{"compound": "amorphous InGaZnO4 of low density (5.53 g/cm³)", "system": "In atom (neighbours O at 2.08, 2.12, 2.15, 2.15, 2.30 and 2.40 Å; nearest metal In at 3.16 Å; 4.42 Å from the defect) at an O vacancy (charge +1; the missing O was bonded to 2 Ga and 3 Zn; nearest metals Ga at 1.6 Å, Zn at 2.3 Å, Zn at 2.4 Å, Ga at 2.4 Å and Zn at 2.4 Å)", "method": "HSE06 on r²SCAN geometries", "remark": "a learned potential made the glass; this form is never the stable one in HSE06", "s-projected atomic spin population (PAW sphere) [electrons]": 0.003, "atomic p spin population (PAW sphere) [electrons]": 0.002, "d-orbital spin population in the atom's PAW sphere [electrons]": 0.001}